First-principles data

| Formula | Symmetry | Theory | Remark | top zone-centre optical mode [1/cm] |
|---|---|---|---|---|
| Ca3In3Sn2VO14 | P321 | PET-OMAD-S+D3(BJ) (machine-learned potential) | without LO-TO splitting | 695 |
| K3MnCl5 | I4/mcm | PET-OMat-S (machine-learned potential) | without LO-TO splitting | 306 |
| NaHgPbSb | F-43m | vdW-DF3-opt2 | without LO-TO splitting | 129 |
| Au2CuIn | I4/mmm | PET-OMAD-S (machine-learned potential) | without LO-TO splitting | 161 |
| Ni2AgCuIn8 | P422 | PET-OMat-S (machine-learned potential) | without LO-TO splitting | 183 |
| VCd12 | Im-3 | PET-OMat-S (machine-learned potential) | without LO-TO splitting | 161 |
| CsCdInCl6 | P312 | optPBE-vdW | without LO-TO splitting | 252 |
| ZrPd5Ag2 | I4/mmm | MACE-MPA-0 (machine-learned potential) | without LO-TO splitting | 183 |
| BaYCuTe2Se | Cmc21 | PET-OMat-S (machine-learned potential) | without LO-TO splitting | 178 |
| CoCuAl2 | Cmme | PET-OMat-S (machine-learned potential) | without LO-TO splitting | 501 |
| Al5As4P | I-4 | GGA-PBEsol | without LO-TO splitting | 406 |
| IrPdSi | P4/nmm | SevenNet-l3i5 (machine-learned potential) | without LO-TO splitting | 485 |
| Cu3Ir4 | I4/mmm | GGA-PBEsol | without LO-TO splitting | 246 |
| Ge2Si7C | Imm2 | MACE-MPA-0 (machine-learned potential) | without LO-TO splitting | 493 |
| WSi4C5 | R3m | MACE-MPA-0 (machine-learned potential) | without LO-TO splitting | 838 |
| Ru4Co2PtNi | Amm2 | PET-OMat-S (machine-learned potential) | without LO-TO splitting | 246 |